isolated neutral F–Mo diatomic system, lowest state found, E(AB) − E(A) − E(B) | scalar-relativistic ωB97M-V (remark: not checked against measurements) | pair potential V(r) at r = 0.5 Å 767.4 eV | pair potential V(r) at r = 0.6 Å 425.2 eV | pair potential V(r) at r = 0.7 Å 234.1 eV | pair potential V(r) at r = 0.8 Å 131.9 eV | pair potential V(r) at r = 0.9 Å 76.55 eV | pair potential V(r) at r = 1 Å 45.19 eV
isolated neutral Rh–Pd diatomic system, lowest state found, E(AB) − E(A) − E(B) | scalar-relativistic r2SCAN (remark: not checked against measurements) | pair potential V(r) at r = 0.35 Å 8240.7 eV | pair potential V(r) at r = 0.4 Å 5642.7 eV | pair potential V(r) at r = 0.45 Å 4020.5 eV | pair potential V(r) at r = 0.5 Å 2962.9 eV | pair potential V(r) at r = 0.6 Å 1690.4 eV | pair potential V(r) at r = 0.7 Å 975.0 eV
isolated neutral H–Zr diatomic system, lowest state found, E(AB) − E(A) − E(B) | scalar-relativistic ωB97M-V (remark: not checked against measurements) | pair potential V(r) at r = 0.25 Å 529.6 eV | pair potential V(r) at r = 0.3 Å 366.3 eV | pair potential V(r) at r = 0.35 Å 265.4 eV | pair potential V(r) at r = 0.4 Å 196.8 eV | pair potential V(r) at r = 0.45 Å 147.5 eV | pair potential V(r) at r = 0.5 Å 111.4 eV
isolated neutral Co–Mo diatomic system, lowest state found, E(AB) − E(A) − E(B) | scalar-relativistic MP2 (remark: not checked against measurements; less sure, as one determinant describes the pair poorly) | pair potential V(r) at r = 1.8 Å 0.612 eV | pair potential V(r) at r = 2 Å -1.017 eV
isolated neutral Sr–Pd diatomic system, lowest state found, E(AB) − E(A) − E(B) | scalar-relativistic ωB97M-V (remark: not checked against measurements) | pair potential V(r) at r = 2.2 Å -0.999 eV
isolated neutral Ir–Hg diatomic system, lowest state found, E(AB) − E(A) − E(B) | scalar-relativistic MP2 (remark: not checked against measurements) | pair potential V(r) at r = 0.45 Å 8069.1 eV | pair potential V(r) at r = 1 Å 350.8 eV | pair potential V(r) at r = 1.1 Å 222.8 eV
isolated neutral V–Kr diatomic system, lowest state found, E(AB) − E(A) − E(B) | scalar-relativistic MP2 (remark: not checked against measurements) | pair potential V(r) at r = 0.9 Å 194.2 eV | pair potential V(r) at r = 1 Å 125.3 eV | pair potential V(r) at r = 1.1 Å 82.89 eV | pair potential V(r) at r = 1.2 Å 55.39 eV | pair potential V(r) at r = 1.3 Å 37.22 eV | pair potential V(r) at r = 1.4 Å 25.20 eV
isolated neutral C–N diatomic system, lowest state found, E(AB) − E(A) − E(B) | scalar-relativistic CCSD(T) (remark: not checked against measurements) | pair potential V(r) at r = 0.05 Å 8782.0 eV | pair potential V(r) at r = 0.07 Å 5636.7 eV | pair potential V(r) at r = 0.1 Å 3403.0 eV | pair potential V(r) at r = 0.125 Å 2413.0 eV | pair potential V(r) at r = 0.15 Å 1780.0 eV | pair potential V(r) at r = 0.2 Å 1045.2 eV